Calculated properties

copper chromium tantalum sulfide (Cu₂Cr₃TaS₈) in R3̄m, #166, 120° spin structure by HISS -> largest spin moment on one atom 2.748 μB, energy relative to the parallel start 32.15 meV per Cr atom
PuAl₃ intermetallic in Pm3̄m, #221, +3% (001) biaxial strain by mBEEF -> density of states within about 0.4 eV of the Fermi level 1.022 states/eV per atom, largest spin moment on one atom 5.440 μB, energy relative to the unstrained cell 17.79 meV/atom, mean in-plane stress, positive in tension 4.833 GPa